First-principles data

Within r²SCAN, C solute at the Σ19 (116)/[1-10] symmetrical tilt grain boundary of bcc W (one solute atom per 0.62 nm²) (remark: this method missed its lab check) is found to have an impurity segregation energy at the preferred site with respect to an interstitial position in bulk W (negative = exothermic) of -2.85 eV.